Simulation summary

## skippenite (Bi₂TeSe₂), hole carriers
HSE06+SOC results
thermoelectric power at 600 K and a carrier density of 1e+18 cm⁻³: -49 μV K⁻¹

## LaAuGe (P63mc), electrons
r2SCAN+SOC results
remark: The undoped crystal's own electrons and holes change the coefficient by 10 μV/K or more up to 10²¹ per cm³ at 300 K, up to 10²¹ at 600 K and up to 10²¹ at 900 K, and the second set's often at heavier doping and lower temperature too. Those values hang on the overlap, and on giving electrons and holes the same relaxation time. r2SCAN can close a real gap
thermoelectric power at 600 K and a carrier density of 1e+18 cm⁻³: -8 μV K⁻¹

## gallium monosulfide (P-6m2, No. 187), hole carriers
HSE06+SOC results
thermoelectric power at 600 K and a carrier density of 1e+21 cm⁻³: 56 μV K⁻¹

## Mg₂Rh₅BeB₂ (P4/mbm, No. 127), hole carriers
r2SCAN+SOC results
remark: The undoped crystal's own electrons and holes change the coefficient by 10 μV/K or more up to 10²¹ per cm³ at 300 K, up to 10²¹ at 600 K and up to 10²¹ at 900 K, and the second set's often at heavier doping and lower temperature too. Those values hang on the overlap, and on giving electrons and holes the same relaxation time. r2SCAN can close a real gap
thermoelectric power at 600 K and a carrier density of 1e+21 cm⁻³: 4 μV K⁻¹

## C₁₁H₉CuIN₃O (P-1, No. 2), hole carriers
r2SCAN+SOC results
remark: The undoped crystal's own electrons and holes change the coefficient by 10 μV/K or more up to 10¹⁹ per cm³ at 900 K, and the second set's often at heavier doping and lower temperature too. Those values, of which some even have their sign reversed, hang on the gap, and on giving electrons and holes the same relaxation time. r2SCAN usually makes a gap too narrow. HSE06 gives these bands a gap of 2.62 eV; The holes are so heavy that they may hop rather than move in bands, which the calculation assumes
thermoelectric power at 600 K and a carrier density of 1e+18 cm⁻³: 706 μV K⁻¹
thermoelectric power at 600 K and a carrier density of 1e+21 cm⁻³: 102 μV K⁻¹

## C4H10CuIN2 (C2/m), holes
HSE06+SOC results
thermoelectric power at 600 K and a carrier density of 1e+18 cm⁻³: 717 μV K⁻¹
thermoelectric power at 600 K and a carrier density of 1e+19 cm⁻³: 518 μV K⁻¹
thermoelectric power at 600 K and a carrier density of 1e+20 cm⁻³: 320 μV K⁻¹
thermoelectric power at 600 K and a carrier density of 1e+21 cm⁻³: 118 μV K⁻¹

## Na2BeB2O5 (C2/c), holes
HSE06+SOC results
remark: The holes are so heavy that they may hop rather than move in bands, which the calculation assumes
thermoelectric power at 600 K and a carrier density of 1e+18 cm⁻³: 846 μV K⁻¹
thermoelectric power at 600 K and a carrier density of 1e+19 cm⁻³: 648 μV K⁻¹
thermoelectric power at 600 K and a carrier density of 1e+20 cm⁻³: 450 μV K⁻¹
thermoelectric power at 600 K and a carrier density of 1e+21 cm⁻³: 251 μV K⁻¹

## AgBSe₂ (I-42d, No. 122), conduction-band electrons
HSE06+SOC results
thermoelectric power at 600 K and a carrier density of 1e+18 cm⁻³: -475 μV K⁻¹
thermoelectric power at 600 K and a carrier density of 1e+19 cm⁻³: -282 μV K⁻¹
thermoelectric power at 600 K and a carrier density of 1e+20 cm⁻³: -123 μV K⁻¹

## TiMo₂Se₄S₂ (P3m1, No. 156), hole carriers
r2SCAN+SOC results
remark: The undoped crystal's own electrons and holes change the coefficient by 10 μV/K or more up to 10²⁰ per cm³ at 300 K, up to 10²⁰ at 600 K and up to 10²¹ at 900 K, and the second set's often at heavier doping and lower temperature too. Those values, of which some even have their sign reversed, hang on the overlap, and on giving electrons and holes the same relaxation time. r2SCAN can close a real gap. HSE06 gives these bands a gap of 0.05 eV
thermoelectric power at 600 K and a carrier density of 1e+18 cm⁻³: 3 μV K⁻¹

## 6H-cadmium diiodide (P3m1, No. 156), hole carriers
r2SCAN+SOC results
thermoelectric power at 600 K and a carrier density of 1e+18 cm⁻³: 699 μV K⁻¹
thermoelectric power at 600 K and a carrier density of 1e+19 cm⁻³: 501 μV K⁻¹
thermoelectric power at 600 K and a carrier density of 1e+20 cm⁻³: 311 μV K⁻¹
thermoelectric power at 600 K and a carrier density of 1e+21 cm⁻³: 147 μV K⁻¹

## CuGaSiSe₄ (I-4, No. 82), hole carriers
HSE06+SOC results
thermoelectric power at 600 K and a carrier density of 1e+18 cm⁻³: 732 μV K⁻¹
thermoelectric power at 600 K and a carrier density of 1e+19 cm⁻³: 534 μV K⁻¹
thermoelectric power at 600 K and a carrier density of 1e+20 cm⁻³: 343 μV K⁻¹
thermoelectric power at 600 K and a carrier density of 1e+21 cm⁻³: 169 μV K⁻¹

## BaCu₄As₂ (R-3m, No. 166), conduction-band electrons
r2SCAN+SOC results
remark: The undoped crystal's own electrons and holes change the coefficient by 10 μV/K or more up to 10²¹ per cm³ at 300 K, up to 10²¹ at 600 K and up to 10²¹ at 900 K, and the second set's often at heavier doping and lower temperature too. Those values hang on the overlap, and on giving electrons and holes the same relaxation time. r2SCAN can close a real gap
thermoelectric power at 600 K and a carrier density of 1e+18 cm⁻³: -5 μV K⁻¹
thermoelectric power at 600 K and a carrier density of 1e+19 cm⁻³: -5 μV K⁻¹
thermoelectric power at 600 K and a carrier density of 1e+20 cm⁻³: -6 μV K⁻¹

## Ba₄SrSn₅O₁₅ (P4/mmm, No. 123), hole carriers
HSE06+SOC results
thermoelectric power at 600 K and a carrier density of 1e+18 cm⁻³: 779 μV K⁻¹
thermoelectric power at 600 K and a carrier density of 1e+19 cm⁻³: 581 μV K⁻¹
thermoelectric power at 600 K and a carrier density of 1e+20 cm⁻³: 384 μV K⁻¹
thermoelectric power at 600 K and a carrier density of 1e+21 cm⁻³: 200 μV K⁻¹

## KNbS2 (P63/mmc), holes
r2SCAN+SOC results
remark: The undoped crystal's own electrons and holes change the coefficient by 10 μV/K or more up to 10¹⁸ per cm³ at 900 K, and the second set's often at heavier doping and lower temperature too. Those values hang on the gap, and on giving electrons and holes the same relaxation time. r2SCAN usually makes a gap too narrow. HSE06 gives these bands a gap of 1.29 eV
thermoelectric power at 600 K and a carrier density of 1e+21 cm⁻³: 79 μV K⁻¹

## FeRuTe₄ (P2/m, No. 10), conduction-band electrons
HSE06+SOC results
thermoelectric power at 600 K and a carrier density of 1e+18 cm⁻³: -697 μV K⁻¹
thermoelectric power at 600 K and a carrier density of 1e+19 cm⁻³: -500 μV K⁻¹
thermoelectric power at 600 K and a carrier density of 1e+20 cm⁻³: -310 μV K⁻¹
thermoelectric power at 600 K and a carrier density of 1e+21 cm⁻³: -150 μV K⁻¹

## half-Heusler TaCoSn, hole carriers
HSE06+SOC results
thermoelectric power at 600 K and a carrier density of 1e+18 cm⁻³: 826 μV K⁻¹
thermoelectric power at 600 K and a carrier density of 1e+19 cm⁻³: 628 μV K⁻¹
thermoelectric power at 600 K and a carrier density of 1e+20 cm⁻³: 432 μV K⁻¹
thermoelectric power at 600 K and a carrier density of 1e+21 cm⁻³: 248 μV K⁻¹

## CaIrIn4 (Pmma), electrons
r2SCAN+SOC results
remark: The undoped crystal's own electrons and holes change the coefficient by 10 μV/K or more up to 10²¹ per cm³ at 300 K, up to 10²¹ at 600 K and up to 10²¹ at 900 K, and the second set's often at heavier doping and lower temperature too. Those values, of which some even have their sign reversed, hang on the overlap, and on giving electrons and holes the same relaxation time. HSE06 gives these bands no gap
thermoelectric power at 600 K and a carrier density of 1e+18 cm⁻³: 3 μV K⁻¹
thermoelectric power at 600 K and a carrier density of 1e+19 cm⁻³: 3 μV K⁻¹
thermoelectric power at 600 K and a carrier density of 1e+20 cm⁻³: 3 μV K⁻¹
thermoelectric power at 600 K and a carrier density of 1e+21 cm⁻³: 6 μV K⁻¹

## CuIn2AsS2 (I-4m2), holes
HSE06+SOC results
thermoelectric power at 600 K and a carrier density of 1e+18 cm⁻³: 654 μV K⁻¹
thermoelectric power at 600 K and a carrier density of 1e+19 cm⁻³: 476 μV K⁻¹
thermoelectric power at 600 K and a carrier density of 1e+20 cm⁻³: 286 μV K⁻¹
thermoelectric power at 600 K and a carrier density of 1e+21 cm⁻³: 122 μV K⁻¹

## Tl₃VSe₄ (I-43m, No. 217), conduction-band electrons
HSE06+SOC results
thermoelectric power at 600 K and a carrier density of 1e+18 cm⁻³: -793 μV K⁻¹
thermoelectric power at 600 K and a carrier density of 1e+19 cm⁻³: -594 μV K⁻¹
thermoelectric power at 600 K and a carrier density of 1e+20 cm⁻³: -396 μV K⁻¹
thermoelectric power at 600 K and a carrier density of 1e+21 cm⁻³: -201 μV K⁻¹

## GeSiS₃ (P2₁/c, No. 14), conduction-band electrons
HSE06+SOC results
thermoelectric power at 600 K and a carrier density of 1e+21 cm⁻³: -43 μV K⁻¹

## 57R-carborundum, hole carriers
HSE06+SOC results
thermoelectric power at 600 K and a carrier density of 1e+18 cm⁻³: 700 μV K⁻¹
thermoelectric power at 600 K and a carrier density of 1e+19 cm⁻³: 501 μV K⁻¹
thermoelectric power at 600 K and a carrier density of 1e+20 cm⁻³: 305 μV K⁻¹
thermoelectric power at 600 K and a carrier density of 1e+21 cm⁻³: 123 μV K⁻¹

## Mg₅Te₄Se (P3m1, No. 156), conduction-band electrons
HSE06+SOC results
thermoelectric power at 600 K and a carrier density of 1e+18 cm⁻³: -400 μV K⁻¹
thermoelectric power at 600 K and a carrier density of 1e+19 cm⁻³: -203 μV K⁻¹
thermoelectric power at 600 K and a carrier density of 1e+20 cm⁻³: -43 μV K⁻¹

## SrCa₂PN (P4/mmm, No. 123), hole carriers
HSE06+SOC results
thermoelectric power at 600 K and a carrier density of 1e+18 cm⁻³: 492 μV K⁻¹
thermoelectric power at 600 K and a carrier density of 1e+19 cm⁻³: 301 μV K⁻¹
thermoelectric power at 600 K and a carrier density of 1e+20 cm⁻³: 155 μV K⁻¹
thermoelectric power at 600 K and a carrier density of 1e+21 cm⁻³: 62 μV K⁻¹

## La₂MgSnO₆ (R-3, No. 148), conduction-band electrons
HSE06+SOC results
thermoelectric power at 600 K and a carrier density of 1e+18 cm⁻³: -553 μV K⁻¹
thermoelectric power at 600 K and a carrier density of 1e+19 cm⁻³: -357 μV K⁻¹
thermoelectric power at 600 K and a carrier density of 1e+20 cm⁻³: -186 μV K⁻¹
thermoelectric power at 600 K and a carrier density of 1e+21 cm⁻³: -82 μV K⁻¹

## LuN (Fm-3m), holes
HSE06+SOC results
thermoelectric power at 600 K and a carrier density of 1e+18 cm⁻³: 558 μV K⁻¹
thermoelectric power at 600 K and a carrier density of 1e+19 cm⁻³: 364 μV K⁻¹
thermoelectric power at 600 K and a carrier density of 1e+20 cm⁻³: 188 μV K⁻¹
thermoelectric power at 600 K and a carrier density of 1e+21 cm⁻³: 70 μV K⁻¹

## Y3Rh9Sn3Si2 (P-62m), holes
HSE06+SOC results
thermoelectric power at 600 K and a carrier density of 1e+18 cm⁻³: -8 μV K⁻¹
thermoelectric power at 600 K and a carrier density of 1e+19 cm⁻³: -8 μV K⁻¹
thermoelectric power at 600 K and a carrier density of 1e+20 cm⁻³: -7 μV K⁻¹

## Ba₃Ge₂N₂ (P2₁/m, No. 11), conduction-band electrons
HSE06+SOC results
thermoelectric power at 600 K and a carrier density of 1e+21 cm⁻³: -6 μV K⁻¹

## 6H-zinc monosulfide (P6₃mc, No. 186), conduction-band electrons
HSE06+SOC results
thermoelectric power at 600 K and a carrier density of 1e+19 cm⁻³: -192 μV K⁻¹

## magnetoplumbite-type strontium hexagallate, conduction-band electrons
r2SCAN+SOC results
thermoelectric power at 600 K and a carrier density of 1e+18 cm⁻³: -421 μV K⁻¹
thermoelectric power at 600 K and a carrier density of 1e+19 cm⁻³: -230 μV K⁻¹
thermoelectric power at 600 K and a carrier density of 1e+20 cm⁻³: -78 μV K⁻¹

## Sn₃SeS₃ (P2₁/m, No. 11), conduction-band electrons
r2SCAN+SOC results
remark: The undoped crystal's own electrons and holes change the coefficient by 10 μV/K or more up to 10¹⁹ per cm³ at 300 K, up to 10²⁰ at 600 K and up to 10²⁰ at 900 K, and the second set's often at heavier doping and lower temperature too. Those values, of which some even have their sign reversed, hang on the overlap, and on giving electrons and holes the same relaxation time. r2SCAN can close a real gap. HSE06 gives these bands a gap of 0.20 eV
thermoelectric power at 600 K and a carrier density of 1e+19 cm⁻³: -9 μV K⁻¹

## TiFeCoGa (F-43m), holes
HSE06+SOC results
thermoelectric power at 600 K and a carrier density of 1e+18 cm⁻³: 586 μV K⁻¹
thermoelectric power at 600 K and a carrier density of 1e+19 cm⁻³: 390 μV K⁻¹
thermoelectric power at 600 K and a carrier density of 1e+20 cm⁻³: 204 μV K⁻¹
thermoelectric power at 600 K and a carrier density of 1e+21 cm⁻³: 68 μV K⁻¹

## Ba2LuBiO6 (R-3), holes
HSE06+SOC results
thermoelectric power at 600 K and a carrier density of 1e+18 cm⁻³: 798 μV K⁻¹
thermoelectric power at 600 K and a carrier density of 1e+19 cm⁻³: 600 μV K⁻¹
thermoelectric power at 600 K and a carrier density of 1e+20 cm⁻³: 402 μV K⁻¹
thermoelectric power at 600 K and a carrier density of 1e+21 cm⁻³: 211 μV K⁻¹